reaction HfCl4(g) + 3/2 (CH3)3CNH2(g) → HfN(s) + CH3C(CH2)CH3(g) + 1/2 CH3C(CH3)NH(g) + 1/4 C2H4(g) + 4 HCl(g) by r²SCAN+rVV10//rev-vdW-DF2 (remark: this method missed its lab check, putting depositions too far uphill) → reaction energy from total electronic energies 4.63 eV, Gibbs free energy of reaction at 200 °C and 1 bar partial pressure of each gas 1.98 eV, Gibbs free energy of reaction at 300 °C and 1 bar partial pressure of each gas 1.54 eV, Gibbs free energy of reaction at 400 °C and 1 bar partial pressure of each gas 1.09 eV
solid platinum formation via Pt(CH$_3$)$_2$(CO)$_2$(g) + 1/2 CH$_3$OH(g) → Pt(s) + 5/2 CO(g) + 2 CH$_4$(g) by optB88-vdW//rev-vdW-DF2 (remark: this method missed its lab check, putting depositions too far uphill) → reaction energy from total electronic energies -0.06 eV, Gibbs free energy of reaction at 200 °C and 1 bar partial pressure of each gas -2.02 eV, Gibbs free energy of reaction at 300 °C and 1 bar partial pressure of each gas -2.39 eV, Gibbs free energy of reaction at 400 °C and 1 bar partial pressure of each gas -2.75 eV
reaction of W(C$_6$H$_6$)$_2$ gas with 18 CH$_3$CH(CH$_3$)OH gas to form solid tungsten, 18 CH$_3$C(CH$_3$)O(g) and 12 CH$_4$(g) by r²SCAN+rVV10//rev-vdW-DF2 (remark: this method missed its lab check, putting depositions too far uphill) → reaction energy from total electronic energies -1.70 eV, Gibbs free energy of reaction at 200 °C and 1 bar partial pressure of each gas -12.69 eV, Gibbs free energy of reaction at 300 °C and 1 bar partial pressure of each gas -14.63 eV, Gibbs free energy of reaction at 400 °C and 1 bar partial pressure of each gas -16.57 eV
the reaction Ru(Me-amd)2(CO)2(g) + 17/3 O3(g) → Ru(s) + 6 CO2(g) + 4 HCN(g) + 7 H2O(g), Me-amd: N,N'-dimethylacetamidinate by optB88-vdW//rev-vdW-DF2 (remark: this method missed its lab check, putting depositions too far uphill) → reaction energy from total electronic energies -37.33 eV, Gibbs free energy of reaction at 200 °C and 1 bar partial pressure of each gas -44.59 eV, Gibbs free energy of reaction at 300 °C and 1 bar partial pressure of each gas -46.05 eV, Gibbs free energy of reaction at 400 °C and 1 bar partial pressure of each gas -47.50 eV
reaction Ni(tmeda)Cl2(g) + 3/2 [Al(N(CH3)2)3]2(g) → NiAl(s) + 2 Al(N(CH3)2)2Cl(g) + tmeda(g) + 5 CH3NCH2(g) + 5/2 H2(g), tmeda: tetramethylethylenediamine by RPBE//rev-vdW-DF2 (remark: this method missed its lab check, putting depositions too far uphill) → reaction energy from total electronic energies 3.94 eV, Gibbs free energy of reaction at 200 °C and 1 bar partial pressure of each gas -3.56 eV, Gibbs free energy of reaction at 300 °C and 1 bar partial pressure of each gas -4.90 eV, Gibbs free energy of reaction at 400 °C and 1 bar partial pressure of each gas -6.23 eV
reaction Zr(CH3O)(MeCp)2(CH3)(g) + 3 Al(CH3)3(g) → ZrAl3(s) + 7/3 cyclo[C(CH2)CHCHCHCH](g) + CO(g) + 1/2 H2(g) + 8 CH4(g) by rev-vdW-DF2 (remark: this method missed its lab check, putting depositions too far uphill) → reaction energy from total electronic energies 1.85 eV, Gibbs free energy of reaction at 200 °C and 1 bar partial pressure of each gas -2.46 eV, Gibbs free energy of reaction at 300 °C and 1 bar partial pressure of each gas -3.29 eV, Gibbs free energy of reaction at 400 °C and 1 bar partial pressure of each gas -4.09 eV
reaction Ir(C2H4)2(acac)(g) + 7 O3(g) → Ir(s) + 9 CO(g) + 15/2 H2(g) + 7 O2(g), acac: acetylacetonate by RPBE//rev-vdW-DF2 (remark: this method missed its lab check, putting depositions too far uphill) → reaction energy from total electronic energies -14.09 eV, Gibbs free energy of reaction at 200 °C and 1 bar partial pressure of each gas -26.47 eV, Gibbs free energy of reaction at 300 °C and 1 bar partial pressure of each gas -28.67 eV, Gibbs free energy of reaction at 400 °C and 1 bar partial pressure of each gas -30.85 eV
reaction ZrCl4(g) + 2 SiCl4(g) + 6 H2(g) → ZrSi2(s) + 12 HCl(g) by optB88-vdW//rev-vdW-DF2 (remark: this method missed its lab check, putting depositions too far uphill) → reaction energy from total electronic energies 10.17 eV, Gibbs free energy of reaction at 200 °C and 1 bar partial pressure of each gas 7.96 eV, Gibbs free energy of reaction at 300 °C and 1 bar partial pressure of each gas 7.49 eV, Gibbs free energy of reaction at 400 °C and 1 bar partial pressure of each gas 7.02 eV
reaction HfCpCl3(g) + SiH4(g) → HfSi(s) + CpH(g) + 3 HCl(g) by RPBE//rev-vdW-DF2 (remark: this method missed its lab check, putting depositions too far uphill) → reaction energy from total electronic energies 3.67 eV, Gibbs free energy of reaction at 200 °C and 1 bar partial pressure of each gas 2.48 eV, Gibbs free energy of reaction at 300 °C and 1 bar partial pressure of each gas 2.23 eV, Gibbs free energy of reaction at 400 °C and 1 bar partial pressure of each gas 1.98 eV
reaction NiCp(NO)(g) + 5 H2O(g) → Ni(s) + 5 CO(g) + 15/2 H2(g) + NO(g) by optB88-vdW//rev-vdW-DF2 (remark: this method missed its lab check, putting depositions too far uphill) → reaction energy from total electronic energies 8.13 eV, Gibbs free energy of reaction at 200 °C and 1 bar partial pressure of each gas 1.71 eV, Gibbs free energy of reaction at 300 °C and 1 bar partial pressure of each gas 0.72 eV, Gibbs free energy of reaction at 400 °C and 1 bar partial pressure of each gas -0.30 eV
reaction ZrF4(g) → ZrF4(s) by RPBE//rev-vdW-DF2 (remark: this method missed its lab check, putting depositions too far uphill) → reaction energy from total electronic energies -0.47 eV, Gibbs free energy of reaction at 200 °C and 1 bar partial pressure of each gas 0.64 eV, Gibbs free energy of reaction at 300 °C and 1 bar partial pressure of each gas 0.85 eV, Gibbs free energy of reaction at 400 °C and 1 bar partial pressure of each gas 1.06 eV
reaction Ni(iPr-dad)2(g) + SiCl4(g) + 8 H2(g) → NiSi(s) + 4 CH3CHCH2(g) + 2 C2H4(g) + 4 HCl(g) + 4 NH3(g), iPr-dad: 1,4-diisopropyl-1,4-diazabutadiene by optB88-vdW//rev-vdW-DF2 (remark: this method missed its lab check, putting depositions too far uphill) → reaction energy from total electronic energies 2.65 eV, Gibbs free energy of reaction at 200 °C and 1 bar partial pressure of each gas -1.20 eV, Gibbs free energy of reaction at 300 °C and 1 bar partial pressure of each gas -2.13 eV, Gibbs free energy of reaction at 400 °C and 1 bar partial pressure of each gas -3.02 eV